Simulation summary

| Crystal | Case | Theory | Remark | Closest bonding distance of adsorbate C to surface N [Å] |
|---|---|---|---|---|
| CH3 adsorbed on TiN(111), with a full layer of NH in the places of the next N | coverage 1.08 per nm², intact | rev-vdW-DF2 | an idealized termination; at best metastable, as a reacted form is lower in r2SCAN+rVV10; a bond of the surface opens | 1.44 |